Simulation summary

With r2SCAN+U, we obtain for CeBr3 in P6_3/m, no. 176 a shear modulus of 15 GPa and a Young's modulus of 39 GPa.